Computed values

crystal  symmetry  theory  remark  hole mass (harmonic mean over directions) [m_e]
Ra2SeF2  I4/mmm  r2SCAN+SOC  doubtful  1.054